Computed values

r²SCAN+rVV10 on rev-vdW-DF2 geometries gives an ordered monolayer of the phosphonic acid C6H2F5O3P (R-PO(OH)2 → RPO3H* + ½ H2, R = pentafluorophenyl) on bare W(110) substrate (grafting density 2.83 molecules/nm², 1 per simulation cell) (remark: not checked against measurements) a SAM formation energy per molecule vs the unfunctionalized surface and gas-phase precursor (negative if exothermic) of -3.13 eV and a bare-surface work function Φ0 of 5.02 eV.

optB88-vdW on rev-vdW-DF2 geometries gives an ordered monolayer of the alcohol C10H5F17O (R-OH → RO* + ½ H2, R = 1H,1H,2H,2H-perfluorodecyl) on bare Al(111) substrate (grafting density 2.9 molecules/nm², 1 per simulation cell) (remark: not checked against measurements; a thicker slab binds a little more weakly) a SAM formation energy per molecule vs the unfunctionalized surface and gas-phase precursor (negative if exothermic) of -2.30 eV.

rev-vdW-DF2 predicts that an ordered monolayer of the phosphonic acid C6H6F9O3P (R-PO(OH)2 → RPO3H* + H*, R = 1H,1H,2H,2H-perfluorohexyl, H* on a surface anion) on bare monoclinic HfO2(001) (1.9 molecules per nm², 1 per cell) (remark: not checked against measurements; the surface may rebuild to a lower form; protons moved, so the layer isn't quite the equation's product; includes a rearrangement of the surface) has a SAM formation energy per molecule vs the unfunctionalized surface and gas-phase precursor (negative if exothermic) of -4.72 eV and an energy change per unit area on reaction of the gas with the uncoated surface (negative if energy is released) of -8.9 eV/nm².

r²SCAN+rVV10 on rev-vdW-DF2 geometries predicts that an ordered monolayer of the carboxylic acid C8H8O2 (R-COOH → RCOO* + H*, R = benzyl, H* on a surface anion) on clean rutile SnO2 (110) surface (grafting density 2.33 molecules/nm², 1 per simulation cell) (remark: not checked against measurements; sensitive to the slab's thickness) has a SAM formation energy per molecule vs the unfunctionalized surface and gas-phase precursor (negative if exothermic) of -3.43 eV.

BEEF-vdW on rev-vdW-DF2 geometries gives an ordered monolayer of the alcohol C4H10O (R-OH → RO* + H*, R = butyl, H* on a surface anion) on bare monoclinic ZrO2(-111) (4.51 molecules per nm², 2 per cell) (remark: not checked against measurements; protons moved, so the layer isn't quite the equation's product) a SAM formation energy per molecule vs the unfunctionalized surface and gas-phase precursor (negative if exothermic) of -1.14 eV.

optB88-vdW on rev-vdW-DF2 geometries gives an ordered monolayer of the carboxylic acid C13H26O2 (R-COOH → RCOO* + ½ H2, R = dodecyl) on bare Ni(111) (3.85 molecules per nm², 1 per cell) (remark: not checked against measurements) a SAM formation energy per molecule vs the unfunctionalized surface and gas-phase precursor (negative if exothermic) of -2.31 eV.

rev-vdW-DF2 predicts that an ordered monolayer of the thiol C6H6S (R-SH → RS* + H*, R = phenyl, H* on a surface anion) on bare β-Ga2O3(010) (2.91 molecules per nm², 2 per cell) (remark: not checked against measurements; the uncoated surface has a lower, rebuilt form) has a SAM formation energy per molecule vs the unfunctionalized surface and gas-phase precursor (negative if exothermic) of -2.47 eV and an energy change per unit area on reaction of the gas with the uncoated surface (negative if energy is released) of -7.2 eV/nm².

optB88-vdW on rev-vdW-DF2 geometries predicts that an ordered monolayer of the thiol C4H10S (R-SH → RS* + H*, R = butyl, H* on a surface anion) on unfunctionalized RuO2(110) (grafting density 2.55 molecules/nm², 1 per simulation cell) (remark: not checked against measurements; r2SCAN+rVV10's magnetism here may be an artefact; without spin, though the layer may be magnetic) has a SAM formation energy per molecule vs the unfunctionalized surface and gas-phase precursor (negative if exothermic) of -2.78 eV.